formula, symmetry, case, functional, remark, result
Cr7Ge, Pm-3, "+2% biaxial strain parallel to (111), zero out-of-plane strain", r²SCAN, -, first-shell Cr bond distance (max.) 2.830 Å
Cr3Au5, Cmmm, "(001) biaxial strain, ε = -1.5%", GGA-PBEsol, not the ground state, first-shell Cr bond distance (max.) 3.145 Å; εzz (z normal to the (001) plane) 1.825 %
Cr3C2 (trichromium dicarbide), Cmcm, "(001) biaxial strain, ε = +1%", r²SCAN, -, first-shell Cr bond distance (max.) 2.153 Å; εzz (z normal to the (001) plane) -0.767 %